* scission of HCO* into CO* and H* on Si-terminated MnP-type RhSi(011) (cell axes ordered b < a < c): harmonic transition-state theory on rev-vdW-DF2 (remark: this method missed its lab check on barriers) log₁₀ of the forward rate constant kf (s⁻¹) at 200 °C 6.7, log₁₀ of the forward rate constant kf (s⁻¹) at 300 °C 7.9, log₁₀ of the forward rate constant kf (s⁻¹) at 400 °C 8.8, lg(k_rev/s⁻¹) at 300 °C, site-normalised, unit coverages 4.4
* amorphous phase of In-Ga-Zn-O with 5:1:6 cation stoichiometry, In atom (neighbours O at 2.09, 2.10 and 2.13 Å; nearest metal Zn at 3.06 Å; 2.38 Å from the defect) with the most spin in its sphere at an O vacancy holding two H (charge +1; as one H on metal and a hydroxyl; the missing O was bonded to 2 In and 1 Ga; nearest metals Ga at 1.9 Å, In at 2.4 Å, In at 2.5 Å, Zn at 3.2 Å and Zn at 3.7 Å): HSE06 on r2SCAN geometries (remark: a learned potential made the glass; this form is never the stable one in HSE06) Ns↑ − Ns↓ in the atom's PAW sphere 0.236 electrons, p-orbital spin population in the atom's PAW sphere 0.108 electrons, d-orbital spin population in the atom's PAW sphere -0.002 electrons
* amorphous InGaZnO4 of low density (5.24 g/cm³), O atom (bonded to 1 In and 2 Ga; 2.89 Å from the defect) at an O vacancy (charge +2; the missing O was bonded to 1 In, 1 Ga and 1 Zn; nearest metals In at 2.2 Å, Zn at 2.7 Å, Ga at 2.8 Å, Zn at 3.0 Å and Zn at 3.2 Å): DFT (r2SCAN) (remark: not checked against measurements; a learned potential made the glass; without the cell's charged background, about 0.2 eV higher per unit of positive charge; with the core hole its sign may differ) initial-state oxygen 1s core-electron binding energy minus its mean value in the film without defects 0.52 eV, initial-state oxygen 1s core-electron binding energy minus that of the same atom without the defect -0.14 eV
* aqueous oxidation of the Si-Si bond of Si(OH)-Si at a corner of a ten-atom cage cut from silicon and capped with H, as on a (111) face (a cluster model of silicon) by peracetic acid, 3 more waters included explicitly, 1 mol dm⁻³ etchant, oxidation proceeds stepwise: ωB97M-V/C-PCM//B3LYP-D4 (remark: this method missed its lab check; the change with temperature is unreliable) base-10 logarithm of the per-bond Eyring rate in s⁻¹ at 80 °C and an etchant concentration of 1 mol L⁻¹ -3.1
* gas-phase ion-pair formation e⁻ + Te(SiMe3)F → TeF⁻ + SiMe3⁺ + e⁻: PBE0-D3(BJ)//ωB97X-D3(BJ) (remark: not checked against measurements) thermochemical threshold at 0 K 6.96 eV
* O diffusion into the Cu(100) surface, O areal density 1.7 nm⁻², initial state: most stable surface site, final state: most stable subsurface site no deeper than 2.15 Å: RPBE + harmonic transition-state theory on rescaled rev-vdW-DF2 geometries and vibrations decimal logarithm of the rate constant k in reciprocal seconds at 200 °C -12.3, decimal logarithm of the rate constant k in reciprocal seconds at 300 °C -7.9, decimal logarithm of the rate constant k in reciprocal seconds at 400 °C -4.9
* reaction H2* + Br* → HBr* + H* on Al-terminated γ-TiAl(110): harmonic transition-state theory on r2SCAN+rVV10//rev-vdW-DF2 (remark: the same calculation in rev-vdW-DF2 missed its lab check on barriers; only an estimate, as no saddle converged; the slab's lower magnetic state isn't used) log₁₀(k1/s⁻¹), forward step, per site with θ = 1 for each adsorbed reactant, T = 200 °C -5.6, log₁₀(k1/s⁻¹), forward step, per site with θ = 1 for each adsorbed reactant, T = 300 °C -2.8, log₁₀(k1/s⁻¹), forward step, per site with θ = 1 for each adsorbed reactant, T = 400 °C -0.8, lg(k_rev/s⁻¹) at 300 °C, site-normalised, unit coverages 4.7
* gaseous Ru(NH3), name: ammineruthenium: PBE0-D3(BJ)//ωB97X-D3(BJ) (remark: the singlet is spin-contaminated, so the true gap may differ much; a ground state's spin is unsure) ΔE_elec(singlet − quintet) 0.55 eV
* interstitial H in amorphous In-Ga-Zn oxide (In:Ga:Zn = 5:1:3), 168-atom sample no. 2, Fermi level at the conduction band minimum, against ½H2: HISS (remark: a learned potential made the glass; not checked against measurements; includes a lasting rearrangement of the glass) minimum E_form over sites (q = -1, hydroxyl next to 2 trapped electrons) -0.47 eV
* Ti(C12H23P)2Cl4(cr) (SMILES code C1CCC(PC2CCCCC2)CC1 for C12H23P), molecular crystal, space group P21/c, Z = 2 in the primitive cell: rev-vdW-DF2 mean Ti-Cl bond length 2.301 angstrom, mean Ti-P bond length 2.641 angstrom, nearest H–H distance between neighbouring molecules 2.09 angstrom, intermolecular d_min(Cl···H) 2.81 angstrom, intermolecular d_min(C···H) 2.85 angstrom
* C(CHCH2)CHCHCHCH ring adsorbed on Ru(0001): rev-vdW-DF2 Bader charge on the adsorbate (net) -0.58 e, change in work function due to adsorption of one adsorbate per 1.02 nm² -1.05 eV, highest harmonic wavenumber of the adsorbate 3104 cm-1
* baddeleyite-type HfO2, pair made of a Si-on-Hf substitution and a N interstitial, charge state +3, C1 symmetry: HSE06 at r2SCAN's lattice average N–O bond length over 2 bonds to the defect N 1.363 angstrom, average Si–O bond length over 3 bonds to the defect Si 1.723 angstrom
* yttrium-doped Hf0.5Zr0.5O2, antipolar orthorhombic phase (Pbca), 6.25% of cation sites doped, 1.56% of oxygen sites vacant as compensation, in-plane lattice fixed to the polar phase's (001) plane at +2% biaxial strain, most stable orientation of this phase, one Hf15Zr15Y2O63 special quasirandom structure: r2SCAN+rVV10 (remark: not checked against measurements) shortest lattice parameter of the pseudocubic cell 4.954 angstrom, middle pseudocubic lattice parameter 5.156 angstrom, pseudocubic long-axis length 5.368 angstrom
* Nb + Mo system (two neutral atoms in free space), lowest-energy electronic solution found, head-on encounter, energy as ECM: scalar-relativistic CCSD(T) (remark: not checked against measurements; less sure, as one determinant describes the pair poorly) apsis of the collision at 1 eV 1.603 angstrom, apsis of the collision at 3 eV 1.561 angstrom, apsis of the collision at 10 eV 1.465 angstrom
* gaseous MoO2(NEt2)⁻, singlet, anion of: (diethylamido)dioxomolybdenum: ωB97M-V//ωB97X-D3(BJ) electronic energy difference (triplet minus singlet) 0.33 eV
* Y_Zr–V_O complex at the 180° (010) domain wall in orthorhombic Pca2_1 ZrO2, Pbca-like wall with tetragonal mode reversed and polar layers in registry, q = +1, defect pair at (0, 0, 0) and (-0.25, -0.25, -0.25) in the nonpolar parent cell, 3-fold coordinated O site, one pair per 54 Å² of wall: r2SCAN on r2SCAN+rVV10 geometries (remark: not checked against measurements; uncorrected for its images' field, which can attract the wall) Eb to the domain wall (positive if attractive) -0.012 eV, absolute energy difference between the two domains 0.657 eV